{"formula": "Sr4ZrPb3O12", "sg": "P-1", "xc": "SevenNet-0 (machine-learned potential)", "B0 [GPa]": 111}
{"formula": "Sc3P2Se", "sg": "Immm", "xc": "PBEsol", "B0 [GPa]": 100}
{"formula": "TaVIr10", "sg": "C2/m", "xc": "PET-OMat-S (machine-learned potential)", "B0 [GPa]": 324}
{"formula": "FePd2Al3", "sg": "P-3m1", "xc": "MACE-MPA-0 (machine-learned potential)", "remark": "not the ground state", "B0 [GPa]": 148}
{"formula": "Sr3PBr3", "sg": "Pm-3m", "xc": "PET-MAD-S 1.6 (machine-learned potential)", "B0 [GPa]": 32}
{"formula": "W2Mo4RuRh", "sg": "Pmmm", "xc": "PBEsol", "B0 [GPa]": 299}
{"formula": "SnGe4C", "sg": "P3m1", "xc": "PBEsol", "B0 [GPa]": 69}
{"formula": "Pd2AuZn3", "sg": "P4/mmm", "xc": "PET-OMAD-S (machine-learned potential)", "B0 [GPa]": 146}
{"formula": "MgZn3STe3", "sg": "Pm", "xc": "PET-MAD-S 1.6+D3(BJ) (machine-learned potential)", "B0 [GPa]": 49}
{"formula": "ZnGa6SiN8", "sg": "P-42m", "xc": "PBEsol", "B0 [GPa]": 192}
{"formula": "CdNb2O6", "sg": "C2/m", "xc": "CHGNet 0.3.0 (machine-learned potential)", "B0 [GPa]": 82}
{"formula": "Rh5Ge3", "sg": "Cmmm", "xc": "PET-OMat-S (machine-learned potential)", "B0 [GPa]": 184}